When a single barium impurity atom in hexagonal Zr2Fe3Si (space group P63/mmc, #194) is calculated with r2SCAN (remark: it replaces Zr; with a chemical potential of -0.58 eV for the replaced atom), the enthalpy of solution from the pure element is 4.07 eV.

We ran r2SCAN with HSE06 band edges on a Zr dopant on a La site (Zr(La)) in orthorhombic LaGaO3 (space group Pnma, #62) (at the allowed chemical potentials that minimize its formation energy) and found that its defect formation enthalpy with the Fermi energy at midgap is 1.01 eV.